Calculated properties

Formula, System, Method, Result
gaseous NbCl5(NH3)⁺, "doublet, cation of: amminepentachloroniobium", ωB97X-D3(BJ), min. Nb-Cl distance (centre to ligand) 2.211 Å; maximum Nb–Cl distance (central atom to ligand) 2.444 Å; Nb–N distance 2.334 Å; smallest Cl–Nb–Cl bond angle 62 °; widest Cl–Nb–Cl angle 152 °; Cl-Nb-N bond angle (min.) 80 °
gaseous NbCl5(NH3), -, PBE0-D3(BJ), "shortest centre–ligand Nb–Cl bond length 2.262 Å; r_max(Nb–Cl), central atom to ligand 2.328 Å; central-atom-to-ligand Nb-N distance 2.339 Å; IAO partial charge of the central Nb atom 1.31 e; net atomic charge of the central niobium atom by Bader partitioning 2.50 e"
gaseous NbCl5(NH2Me), -, PBE0-D3(BJ), "shortest centre–ligand Nb–Cl bond length 2.266 Å; r_max(Nb–Cl), central atom to ligand 2.338 Å; central-atom-to-ligand Nb-N distance 2.347 Å; IAO partial charge of the central Nb atom 1.31 e; net atomic charge of the central niobium atom by Bader partitioning 2.50 e"
gaseous NbCl4(OSiMe3), -, PBE0-D3(BJ), "shortest centre–ligand Nb–Cl bond length 2.296 Å; r_max(Nb–Cl), central atom to ligand 2.347 Å; central-atom-to-ligand Nb-O distance 1.795 Å; IAO partial charge of the central Nb atom 1.44 e; net atomic charge of the central niobium atom by Bader partitioning 2.57 e"